beta-silicon nitride, Hᵢ-Ge_Si, charge 0, spin 1/2, about Cs symmetry, nucleus: N with 3 Si at 1.74 Å, 3.61 Å from the atom with the most spin; r²SCAN on HSE06 geometries (remark: this charge is never the stable one); quadrupole coupling eQVzz/h of ¹⁴N: -2.28 MHz; net spin on the atom (in its Voronoi cell): 0.026 electrons
amorphous oxide with a metal composition of In:Ga:Zn = 1:1:4, 12 In atoms, quenched structure 4, no defects; r²SCAN (remark: not checked against measurements; a learned potential made the glass); mean initial-state In 1s binding-energy shift (of the 5 bonded to 5 O, relative to the mean of all): -0.07 eV; mean initial-state In 1s binding-energy shift (of the 7 bonded to 6 O, relative to the mean of all): 0.05 eV
α-AlF₃(011̄2) at the pentacoordinated surface site, reaction Al* + F* + CH4(g) → Al(CH3)* + HF(g) at a top Al atom (originally bonded to 5 F), surface area of 1.92 nm² per cell; ωB97M-V//r²SCAN+rVV10 (remark: not checked against measurements; a state may be metastable); reaction energy of the ligand's uptake: 2.79 eV
single gas-phase pair of neutral Ga and Ir atoms, spin-polarized (unrestricted), lowest state found; scalar-relativistic CCSD(T) (remark: unlike r2SCAN's); net number of unpaired spins (1.6 Å apart): 0.00
amorphous SiO₂ with 4.1 OH per 100 Å² of surface, reaction [C6H4N3]* + Ru(EtCp)2 → EtCp* + [C6H4N3]Ru(EtCp) (Ru(EtCp)2 = bis(ethylcyclopentadienyl)ruthenium) at a full inhibitor layer of benzotriazole (bound by benzotriazole + OH* → C6H4N3* + H2O; 2.1 per nm²), 1.45 nm² supercell, gas pressure 10 Pa; transition-state theory on ωB97M-V//r²SCAN+rVV10 (remark: not checked against measurements; a higher saddle may lie on the way; from a constrained structure, not a true saddle; one patch of a glass that a learned potential made; the slab has a lower form; with estimated vibrations); log10 of the rate constant of the reaction from the adsorbed state in s⁻¹ (250 °C): -34.3
bare Co(0001), ordered monolayer of the thiol C11H24S (R-SH → RS* + ½ H2, R = undecyl), 3.81 molecules per nm², 1 per cell; rev-vdW-DF2 (remark: not checked against measurements); reaction energy per molecule (from the uncoated surface and the gas, negative if favourable): -2.56 eV; reaction energy per area (from the uncoated surface and the gas, negative if favourable): -9.8 eV/nm²; work function of the uncoated surface: 5.22 eV
polar orthorhombic (Pca21) ZrO2 with Ca on 3.12% of the cation sites and compensating vacancies on 1.56% of the O sites, clamped to the polar phase's (111) plane at 0% biaxial strain, in its own lowest orientation, one quasi-random Zr31CaO63 cell; r²SCAN (remark: not checked against measurements); shortest edge of the pseudocubic cell: 5.078 Å; middle edge of the pseudocubic cell: 5.116 Å; longest edge of the pseudocubic cell: 5.288 Å
monoclinic hafnia in P2₁/c, monoclinic baddeleyite, a < b < c, β = 100°, under uniaxial compressive stress along [100]; r²SCAN; volume change (at 0.8% compressive strain): -0.4 %; volume change (at 2% compressive strain): -1.1 %; volume change (at 4% compressive strain): -2.2 %; volume change (at 6% compressive strain): -3.4 %; volume change (at 8% compressive strain): -4.5 %; volume change (at 10% compressive strain): -5.5 %